[r2SCAN+rVV10] WSeTe (space group #156): volume = 23.4 Å³/atom